Calculated properties

ordered Mg0.5Zn0.5Cl2 (I-4, #82) by PBEsol → density 2.301 g/cm³, avg. NN distance r_NN 2.278 angstrom, average nearest-neighbor distance around Zn (CN = 4) 2.263 angstrom, average nearest-neighbor distance around Mg (CN = 4) 2.353 angstrom
TlNaFr2F6 (Fm-3m, #225) by HSE06 → density 6.741 g/cm³, avg. NN distance r_NN 2.417 angstrom, cell parameter a 9.189 angstrom, average distance from the Tl site to its 6 nearest neighbors 2.178 angstrom
LiHfRhPb (F-43m) by r²SCAN → density 12.07 g/cm³, avg. NN distance r_NN 2.808 angstrom, cell parameter a 6.485 angstrom, average distance from the Pb site to its 8 nearest neighbors 2.808 angstrom
Zn4S2SeTe (P4mm, #99) by r²SCAN → density 5.532 g/cm³, avg. NN distance r_NN 2.429 angstrom, cell parameter a 3.596 angstrom, length of lattice vector c 12.36 angstrom, average distance from the Zn site to its 6 nearest neighbors 2.747 angstrom
VHfGe (P4/nmm, #129) by PBEsol → density 10.41 g/cm³, avg. NN distance r_NN 2.612 angstrom, cell parameter a 3.658 angstrom, length of lattice vector c 7.204 angstrom, average distance from the Ge site to its 9 nearest neighbors 2.655 angstrom
BiSb3SeTe5 (Cm, #8) by r²SCAN+D3(BJ) → density 6.603 g/cm³, avg. NN distance r_NN 2.996 angstrom, cell parameter a 20.77 angstrom, b-axis lattice constant 4.265 angstrom, length of lattice vector c 7.384 angstrom, angle β between the conventional lattice vectors a and c 96.73 degrees
Mg3Zn2S5 (R-3m) by HSE06 → density 3.541 g/cm³, avg. NN distance r_NN 2.565 angstrom, cell parameter a 3.644 angstrom, length of lattice vector c 44.53 angstrom, average distance from the S site to its 6 nearest neighbors 2.575 angstrom
SnSi3O8 (C2/m) by r²SCAN → density 5.227 g/cm³, avg. NN distance r_NN 1.801 angstrom, cell parameter a 8.560 angstrom, b-axis lattice constant 5.655 angstrom, length of lattice vector c 4.346 angstrom, angle β between the conventional lattice vectors a and c 91.70 degrees
ordered Ta0.5Nb0.5W (C2/m, #12) by r²SCAN → density 15.88 g/cm³, avg. NN distance r_NN 2.788 angstrom, cell parameter a 5.588 angstrom, b-axis lattice constant 9.094 angstrom, length of lattice vector c 2.802 angstrom, angle β between the conventional lattice vectors a and c 109.6 degrees
PtPdSr2Ge6 (Amm2, #38) by r²SCAN → density 7.342 g/cm³, avg. NN distance r_NN 2.662 angstrom, cell parameter a 6.371 angstrom, b-axis lattice constant 6.362 angstrom, length of lattice vector c 10.19 angstrom, mean first-shell distance at the Ge site 2.503 angstrom
BeZnGe2N4 (I-4) by r²SCAN → density 5.591 g/cm³, avg. NN distance r_NN 1.842 angstrom, cell parameter a 4.352 angstrom, length of lattice vector c 8.648 angstrom, average distance from the N site to its 4 nearest neighbors 1.883 angstrom
SnOs (P213, #198) by r²SCAN → density 14.71 g/cm³, avg. NN distance r_NN 2.687 angstrom, cell parameter a 5.187 angstrom, average distance from the Sn site to its 4 nearest neighbors 2.688 angstrom